## tetragonal NaGaO2 [I-42d, No. 122]
DFT (PBEsol) results
theoretical band gap: 2.75 eV